Computed values

DFT (r2SCAN) gives Ba6NiIn2 [P21/c] an indium 5p occupation number per atom of 3.3 and a DOS-weighted average of E − EF over occupied In 5p states of -0.75 eV.

DFT (r2SCAN) predicts that AgPtTeO₆ [C2/c] has a silver 4d occupation number per atom of 9.5, a normalized first moment of the occupied Ag 4d projected density of states about the VBM of -2.68 eV, a platinum 5d occupation number per atom of 7.5, a normalized first moment of the occupied Pt 5d projected density of states about the VBM of -3.97 eV, a tellurium 5s occupation number per atom of 0.8 and a normalized first moment of the occupied Te 5s projected density of states about the VBM of -10.18 eV.